{"compound": "Na3Pd12Ag", "space_group": "Im-3m", "method": "DFT-r2SCAN", "remark": "the magnetic order is undecided", "maximum magnetic moment on an individual atom [μB]": 0.15, "spontaneous magnetization [T]": 0.08, "abs((N_↑ − N_↓)/(N_↑ + N_↓)) at E_F [%]": 5, "energy of the lowest non-ferromagnetic order relative to the ferromagnetic state [meV per magnetic atom]": 1}
{"compound": "Ba6Sn5O16", "space_group": "I4/mmm", "method": "DFT-r2SCAN", "V/N [Å3/atom]": 14.7}
{"compound": "Mg3Pt17Ga4", "space_group": "Pmmm", "method": "DFT-r2SCAN", "E_form [eV atom⁻¹]": -0.58}
{"compound": "Tl3InZr2O10", "space_group": "P-1", "method": "DFT-HSE06", "calculated minimum vertical gap between the valence and conduction bands [eV]": 2.32, "calculated band gap with SOC [eV]": 2.33}
{"compound": "silver(I) permanganate", "space_group": "I41/a", "method": "DFT-HSE06", "calculated minimum vertical gap between the valence and conduction bands [eV]": 1.84, "calculated band gap with SOC [eV]": 1.36}
{"compound": "Y2CoSiI2", "space_group": "R3m", "method": "DFT-r2SCAN", "density [g/cc]": 5.15, "decomposition energy (negative if stable) [meV per atom]": -6, "atomization energy per atom [eV atom⁻¹]": 4.50, "total DOS at the Fermi energy [per eV per atom]": 0.36}
{"compound": "BaHf(PO4)2", "space_group": "C2/m", "method": "DFT-r2SCAN", "density [g/cc]": 4.70, "decomposition energy (negative if stable) [meV per atom]": -15, "atomization energy per atom [eV atom⁻¹]": 6.26}
{"compound": "Zr3Ge2AsSeS2(0 0 1) surface", "space_group": "P4/nmm", "method": "DFT-r2SCAN", "remark": "on (001), next to Se and Zr", "r2SCAN activation energy for H2 dissociation from the gas phase [eV]": 1.92, "E_FS(H2 dissociation, adjacent fragments, r²SCAN) [eV]": 1.66, "r2SCAN saddle-point energy for H2 dissociation [eV]": 1.92}
{"compound": "Ti2Ir2PtZn(3 1 0) surface", "space_group": "C2/m", "method": "RPBE", "ΔE_CO* (RPBE) [eV]": -1.53}
{"compound": "Mg2SnSe4", "space_group": "P4122", "method": "r2SCAN+rVV10", "density [g/cc]": 4.62, "decomposition energy (negative if stable) [meV per atom]": 33, "atomization energy per atom [eV atom⁻¹]": 3.54}
{"compound": "PdGaOsAsTe2", "space_group": "P21/c", "method": "r2SCAN+rVV10", "net magnetic moment μ [μB per atom]": 0.00}
{"compound": "NaSiTe2", "space_group": "P-421c", "method": "r2SCAN+rVV10", "E_form [eV atom⁻¹]": -0.46}